Simulation summary

RPBE//rev-vdW-DF2 predicts that Ru(cymene) adsorbed on Ru(10-15) (cymene: p-cymene) (remark: the same calculation in rev-vdW-DF2 missed its lab check) has a formation energy referenced to solid Ru and gas-phase CH4 and H2 of 9.62 eV. r²SCAN+rVV10//rev-vdW-DF2 predicts that AlHBr adsorbed on the Mo (110) facet (remark: the same calculation in rev-vdW-DF2 missed its lab check; a bond is so stretched that an adsorbate may be little more than its pieces; some starts fell apart, so it may be short-lived) has a ΔEf vs. Al(s) and HBr(g) of -3.02 eV.